Calculated properties

formula & symmetry & case & method & remark & result \\
\hline
AgKCsSb & P2$_{1}$/m & -2.4% biaxial strain parallel to (001) & HSE06 & - & maximum first-shell Cs–neighbour separation r$_{max}$ 4.176 Å; out-of-plane strain normal to (001) 3.153 % \\
γ-PbCsI$_{3}$ & - & -0.8% strain applied along the [100] axis & HSE06 & - & maximum first-shell Cs–neighbour separation r$_{max}$ 4.412 Å \\
Bi$_{2}$Cs$_{2}$O$_{5}$ & P1 & -1.5% strain applied along the [100] axis & PBEsol & doubtful & maximum first-shell Cs–neighbour separation r$_{max}$ 3.628 Å \\